First-principles data

compound & symmetry & system & method & remark & result \\
\hline
CaPb2O5 & C2/c & - & PBEsol+D3 & doubtful & direction-averaged hole mass mh (harmonic mean) 3.111 m₀ \\
K4Li2AlGaP4 & I222 & - & LDA & - & direction-averaged hole mass mh (harmonic mean) 1.656 m₀ \\
C₂H₄N₄ & P2₁/c, monoclinic & - & LDA & doubtful: it includes the strain energy of another functional's geometry & formation energy from the elements -0.2 eV atom⁻¹ \\
RbMgBiCl6 & P312 & - & PBEsol+D3(BJ) & doubtful: it relaxed to a cell whose proportions differ from the given one's by over 8% & direction-averaged hole mass mh (harmonic mean) 2.815 m₀ \\
Sr4Zr3SnO12 & P4/mmm & at 2 GPa & PBEsol & - & cell volume per atom 14 Å^3/atom \\
LiRu₂Mn & Fm3̄m, cubic & - & MACE-MPA-0 (machine-learned potential) & not the ground state & formation energy from the elements 0.1 eV atom⁻¹ \\
FeYB & P4/nmm, tetragonal & external pressure of 8 GPa & rMS-RPBEl & doubtful: it relaxed to a cell whose proportions differ from the given one's by over 8% & net magnetization 0.5 Bohr magnetons per atom \\
CoRuSc₄ & P4/mmm, tetragonal & +1.5% equibiaxial strain in (001) & PBEsol & - & strain along the (001) plane normal -1.879 % \\
Al₅Rh₂Ti & Cm, monoclinic & - & SevenNet-l3i5 (machine-learned potential) & - & cell volume per atom 15 Å^3/atom \\
MnYCsCl₆ & P3̄1c, trigonal & - & PBEsol & - & largest local spin magnetic moment μ_spin 4.326 Bohr magnetons; energy relative to the P312 ordering -0.074 meV/atom \\
C₈H₁₀N₂O₆ & P1, triclinic & external pressure of 1.5 GPa & PBEsol+D3(BJ) & - & calculated lowest direct band-gap energy E_dir 2.647 eV \\
HfGd₃O & P4̄m2, tetragonal & - & PBEsol & - & vt (polycrystal) 2.075 km s⁻¹; θD from elastic constants 245.9 K \\